Simulation summary

r2SCAN run on NbW2Mo8 (C2/m), (100) surface, 5.6 Å film finished: surface energy = 3.79 J m⁻²
HSE06 run on PtPd3(11-20) slab (P-6m2), 8.2 Å thick (remark: doubtful: it includes the strain energy of another functional's geometry) finished: surface energy = 1.68 J m⁻²